Computed values

formula & space group & case & functional & result \\
\hline
Sc2CuAl & P4/mmm & - & HSE & Debye temperature (elastic) 456.9 K \\
VCrB2 & Amm2 & under 2.5 GPa pressure & optB86b-vdW & average DOS within approximately ±0.2 eV of the Fermi level 0.561 states/eV per atom; Fermi-surface average of vF 3.442 10⁵ m/s \\